First-principles data

At the HSE06 level, the (100) surface of SrLa₂S₂F₄ in I4/mmm (4.0 Å thin film) shows an average nearest-neighbor distance of 2.519 Å, a z_max − z_min of the slab's atomic positions of 4.340 Å and a closest atom–atom distance of 2.434 Å.
According to r²SCAN, the (001) surface of NiAl12 in Im-3 (3.7 Å film) has an average nearest-neighbor distance of 2.634 Å, a z_max − z_min of the slab's atomic positions of 2.783 Å and a closest atom–atom distance of 2.559 Å.
At the r²SCAN level, the (110) surface of Mn₅ZnGa₄ in P4/mmm (7.6 Å thin film) shows an average nearest-neighbor distance of 2.649 Å, a z_max − z_min of the slab's atomic positions of 6.135 Å and a closest atom–atom distance of 2.637 Å.
According to PBEsol, the (10-10) surface of Au5Sn in R32 (4.4 Å film) has an average nearest-neighbor distance of 2.716 Å, a z_max − z_min of the slab's atomic positions of 3.325 Å and a closest atom–atom distance of 2.677 Å.
According to r²SCAN, the (001) surface of NbNiAs in Pnma (10.8 Å thin film) has an average nearest-neighbor distance of 2.442 Å, a z_max − z_min of the slab's atomic positions of 9.462 Å and a closest atom–atom distance of 2.311 Å.
At the r²SCAN level, the (110) surface of BeSiSb₂ in I4̄2d (12.3 Å thin film) shows an average nearest-neighbor distance of 2.471 Å, a z_max − z_min of the slab's atomic positions of 10.88 Å and a closest atom–atom distance of 2.405 Å.
According to r²SCAN, the (100) surface of NiHfAs₂ in P4/nmm (3.8 Å thin film) has an average nearest-neighbor distance of 2.404 Å, a z_max − z_min of the slab's atomic positions of 3.115 Å and a closest atom–atom distance of 2.228 Å.
At the r²SCAN level, the (110) surface of RuPdGa₂ in P4/mmm (8.6 Å thin film) shows an average nearest-neighbor distance of 2.553 Å, a z_max − z_min of the slab's atomic positions of 6.643 Å and a closest atom–atom distance of 2.504 Å.
According to r²SCAN, the (010) surface of In₂AlAs₃ in Imm2 (6.3 Å thin film) has an average nearest-neighbor distance of 2.539 Å, a z_max − z_min of the slab's atomic positions of 4.503 Å and a closest atom–atom distance of 2.503 Å.
According to r²SCAN, the (110) surface of half-Heusler ZrPdGe in F-43m (10.8 Å film) has an average nearest-neighbor distance of 2.595 Å, a z_max − z_min of the slab's atomic positions of 8.614 Å and a closest atom–atom distance of 2.548 Å.
According to HSE06, the (010) surface of Al₃BP₃As in Pmm2 (9.3 Å thin film) has an average nearest-neighbor distance of 2.234 Å, a z_max − z_min of the slab's atomic positions of 8.082 Å and a closest atom–atom distance of 1.931 Å.
According to r²SCAN, the (110) surface of CsCl-type VRu (4.2 Å thin film) has an average nearest-neighbor distance of 2.471 Å, a z_max − z_min of the slab's atomic positions of 2.130 Å and a closest atom–atom distance of 2.471 Å.
According to r²SCAN, the (110) surface of L21 TiPd₂In (6.7 Å thin film) has an average nearest-neighbor distance of 2.689 Å, a z_max − z_min of the slab's atomic positions of 4.874 Å and a closest atom–atom distance of 2.663 Å.
According to r²SCAN, the (11-20) surface of ScTe in P63/mmc (6.1 Å film) has an average nearest-neighbor distance of 2.793 Å, a z_max − z_min of the slab's atomic positions of 4.400 Å and a closest atom–atom distance of 2.742 Å.
According to PBEsol, the (001) surface of Co₂Cu₂Al in I4/mmm (14.2 Å thin film) has an average nearest-neighbor distance of 2.422 Å, a z_max − z_min of the slab's atomic positions of 12.73 Å and a closest atom–atom distance of 2.416 Å.
At the r²SCAN level, the (001) surface of Hf2CN in I41/amd (9.1 Å film) shows an average nearest-neighbor distance of 2.212 Å, a z_max − z_min of the slab's atomic positions of 6.997 Å and a closest atom–atom distance of 2.119 Å.
According to HSE06, the (010) surface of Sc2Se3 in Fddd (10.7 Å film) has an average nearest-neighbor distance of 2.633 Å, a z_max − z_min of the slab's atomic positions of 8.908 Å and a closest atom–atom distance of 2.592 Å.
At the r²SCAN level, the (101) surface of ScZr₄Cu in P4/mmm (12.3 Å thin film) shows an average nearest-neighbor distance of 2.940 Å, a z_max − z_min of the slab's atomic positions of 11.09 Å and a closest atom–atom distance of 2.780 Å.
At the r²SCAN level, the (001) surface of AgAsS in Pnma (8.9 Å film) shows an average nearest-neighbor distance of 2.265 Å, a z_max − z_min of the slab's atomic positions of 7.933 Å and a closest atom–atom distance of 2.128 Å.
At the PBEsol level, the (010) surface of barium monosilicide (BaSi) in Pnma (4.1 Å thin film) shows an average nearest-neighbor distance of 2.746 Å, a z_max − z_min of the slab's atomic positions of 2.566 Å and a closest atom–atom distance of 2.255 Å.
At the PBEsol level, a (112̄0)-oriented film of lithium bromide (LiBr) (thickness of about 8 Å, with substitution of the outermost Br by Cl) shows an average nearest-neighbor distance of 2.336 Å, a vertical distance between the top and bottom atoms of 5.869 Å and a distance from a substituted site to the nearest host atom in the film of 2.272 Å.
According to r²SCAN, the (0001) surface of CrRh₃ in P6₃/mmc (8.4 Å thin film) (remark: doubtful) has an average nearest-neighbor distance of 2.623 Å, a z_max − z_min of the slab's atomic positions of 6.402 Å and a closest atom–atom distance of 2.612 Å.
At the HSE06 level, the (112̄0) surface of BeZn₂Se₂Te in P3m1 (9.9 Å thin film) shows an average nearest-neighbor distance of 2.341 Å, a z_max − z_min of the slab's atomic positions of 8.352 Å and a closest atom–atom distance of 2.135 Å.
According to r²SCAN, the (100) surface of NiAu2CuSn2 in Immm (7.9 Å film) has an average nearest-neighbor distance of 2.595 Å, a z_max − z_min of the slab's atomic positions of 6.100 Å and a closest atom–atom distance of 2.527 Å.
According to HSE06, the (100) surface of RbCa₂Cl₅ in Immm (6.3 Å thin film) has an average nearest-neighbor distance of 2.760 Å, a z_max − z_min of the slab's atomic positions of 6.067 Å and a closest atom–atom distance of 2.604 Å.
According to r²SCAN, the (110) surface of MnP-type vanadium monosulfide (6.9 Å thin film) has an average nearest-neighbor distance of 2.262 Å, a z_max − z_min of the slab's atomic positions of 7.134 Å and a closest atom–atom distance of 2.201 Å.
According to HSE06, the (100) surface of Mg2C3 in Pnnm (15.8 Å film) has an average nearest-neighbor distance of 1.656 Å, a z_max − z_min of the slab's atomic positions of 15.03 Å and a closest atom–atom distance of 1.283 Å.
According to r²SCAN, the (110) surface of Nb₅S₂ in I4/mmm (9.5 Å thin film) has an average nearest-neighbor distance of 2.553 Å, a z_max − z_min of the slab's atomic positions of 7.649 Å and a closest atom–atom distance of 2.454 Å.
According to r²SCAN, the (100) surface of ordered W₀.₇₅Mo₀.₂₅ in P4/nmm (7.9 Å thin film) has an average nearest-neighbor distance of 2.646 Å.
At the HSE06 level, the (112̄0) surface of ordered Sc₀.₂In₀.₆Ga₀.₂N in R3m (6.9 Å thin film) shows an average nearest-neighbor distance of 2.011 Å, a z_max − z_min of the slab's atomic positions of 5.431 Å and a closest atom–atom distance of 1.853 Å.
According to r²SCAN, the (101) surface of V₅Se₄ in I4/m (6.2 Å thin film) has an average nearest-neighbor distance of 2.417 Å, a z_max − z_min of the slab's atomic positions of 5.023 Å and a closest atom–atom distance of 2.349 Å.
According to PBEsol, the (110) surface of DyAl in Pm-3m (5.0 Å film) (remark: doubtful) has an average nearest-neighbor distance of 3.080 Å and a closest atom–atom distance of 3.080 Å.